Simulation summary

Q: What does r²SCAN give for Co1 Mo1 (R$\bar{3}$m) (remark: not the ground state)?
A: The calculated density is 9.473 g/cc, the average nearest-neighbor distance is 2.664 angstrom, the cell length a is 2.664 angstrom, the c lattice constant is 13.25 angstrom and the average distance from the Co site to its 12 nearest neighbors is 2.678 angstrom.